Computed values

compound & system & theory & remark & result \\
\hline
gas-phase dissociative electron attachment e⁻ + InMe2(iPr) → InMe2 + iPr⁻ & - & ωB97M-V//ωB97X-D3(BJ) & not checked against measurements & thermochemical onset at 0 K 2.58 eV \\
Ru (0001), bare & (1-ethyl-1,4-cyclohexadiene)(ethylbenzene)ruthenium adsorbed on a full inhibitor layer of aniline (bound by aniline → C6H6N* + ½ H2; 1.9 per nm²), less one molecule per cell,, surface cell area 1.57 nm² & transition-state theory on optB88-vdW//r2SCAN+rVV10 & not checked against measurements; with estimated vibrations & Arrhenius activation energy of molecular desorption at 250 °C 2.66 eV; 150 °C rate constant for desorption as the intact molecule, as log10(k/s⁻¹) -14.5; 250 °C rate constant for desorption as the intact molecule, as log10(k/s⁻¹) -8.5; 350 °C rate constant for desorption as the intact molecule, as log10(k/s⁻¹) -4.4 \\
bare Ru(0001) versus amorphous Si3N4 with 4.3 NH2 and 4.3 NH per nm² & initial uptake of bis(ethylcyclopentadienyl)ruthenium after the inhibitor acetic acid (100 Pa; a layer with a one-molecule gap in each cell wherever it stays), precursor at 10 Pa & transition-state theory on optB88-vdW//r2SCAN+rVV10 (no better than guessing on published processes) & r2SCAN+rVV10 missed its lab check on sticking probabilities; first steps on ideal surfaces, not a film's selectivity; one patch of a glass that a learned potential made; the slab has a lower form; this approach missed its lab check on selectivity; uptake on Ru(0001) is rough; uptake on Si3N4 is rough & log10 of the uptake rate ratio of Ru(0001) to Si3N4 at 150 °C 18.2; log10 of the uptake rate ratio of Ru(0001) to Si3N4 at 250 °C 14.4; log10 of the uptake rate ratio of Ru(0001) to Si3N4 at 350 °C 12.1 \\
aqueous conversion of [Mg(HO2)(OH)(H2O)3] (trigonal bipyramidal, singlet, ligand bound by 1 O, protonated at O) to [Mg(H2O2)(OH)2(H2O)2] (trigonal bipyramidal, singlet, ligand bound by 1 OH, protonated at O and coordinated O) & balanced by liquid water; ligand, in any protonation state: peroxide & r2SCAN-D4/SMD//B3LYP-D4 with no outer waters & not checked against measurements & ΔG° at 25 °C -1.1 kJ/mol \\